Computed values

BEEF-vdW run on Sc4CSeS2 [Imma], Imma order with 46% unlike pairs finished: electronic density of states near the Fermi level (within about 0.4 eV) = 0.350 states/eV per atom
PBEsol+SOC run on PbNi9Fe2 [P4/mmm] finished: electronic density of states near the Fermi level (within about 0.4 eV) = 0.834 states/eV per atom, largest atomic spin magnetic moment = 2.846 μB, largest single-atom μ_orb (magnitude) = 0.052 μB
vdW-DF-C09 run on Ta3NaRb2Se9 [P-3m1] finished: electronic density of states near the Fermi level (within about 0.4 eV) = 0.391 states/eV per atom
r²SCAN run on GaTi4C3 [P63/mmc], -2% biaxial strain in the (0001) plane finished: electronic density of states near the Fermi level (within about 0.4 eV) = 0.254 states/eV per atom, E_strained − E_unstrained = 14.45 meV per atom, average in-plane stress (σxx + σyy)/2 (tensile > 0) = -9.918 GPa
rev-vdW-DF2 run on Nb2PdPtGe2 [Pmc21] finished: electronic density of states near the Fermi level (within about 0.4 eV) = 0.619 states/eV per atom
MS0 run on HfY5N6 [C2/m] finished: electronic density of states near the Fermi level (within about 0.4 eV) = 0.120 states/eV per atom
PBEsol run on ReNbTa2Se8 [Pmm2] finished: electronic density of states near the Fermi level (within about 0.4 eV) = 0.393 states/eV per atom
r²SCAN run on Pt3AuBi8 [R-3], on the lattice of Pt3AuSb8 finished: electronic density of states near the Fermi level (within about 0.4 eV) = 0.300 states/eV per atom
r²SCAN run on Au2Sr4O [P21/m], on the lattice of Ba4Au2O finished: electronic density of states near the Fermi level (within about 0.4 eV) = 0.494 states/eV per atom
LDA run on In5GaTe8 [I-4], at 1 GPa finished: electronic density of states near the Fermi level (within about 0.4 eV) = 0.290 states/eV per atom
LDA run on Fe4Mo3NbTi4 [P2/m], at 4 GPa finished: electronic density of states near the Fermi level (within about 0.4 eV) = 1.097 states/eV per atom
r²SCAN+rVV10 run on silicon ditelluride [Pa-3], -1.6% uniaxial strain along [111] finished: electronic density of states near the Fermi level (within about 0.4 eV) = 0.548 states/eV per atom
r²SCAN+D3(BJ)-ATM+SOC run on TaPtSi [Pnma] finished: electronic density of states near the Fermi level (within about 0.4 eV) = 0.478 states/eV per atom
OFR2 run on HgInPd10Se2 [I4/mmm] finished: electronic density of states near the Fermi level (within about 0.4 eV) = 0.371 states/eV per atom
WC run on V3MnGa2C2 [P3m1] finished: electronic density of states near the Fermi level (within about 0.4 eV) = 0.567 states/eV per atom, spin polarization near the Fermi level = 0.26 %, largest atomic spin magnetic moment = 2.433 μB
optB88-vdW run on V5W3Pd4 [I4mm], I4mm order with 50% unlike pairs finished: electronic density of states near the Fermi level (within about 0.4 eV) = 0.855 states/eV per atom